{"compound": "bixbyite In2O3", "system": "Mg_In–Mg_In center, charge -1, spin 1/2, on the In site with 6 O at a mean 2.18 Å and the In site with 6 O at a mean 2.19 Å, about C1 symmetry, nucleus: In with 6 O at 2.12 to 2.27 Å, 2.27 Å from the atom with the most spin", "method": "PBEsol on HSE06 geometries", "remark": "this charge is never the stable one", "quadrupolar coupling constant C_Q of ¹¹⁵In [MHz]": 140, "Voronoi atomic spin population ρ [electrons]": -0.005}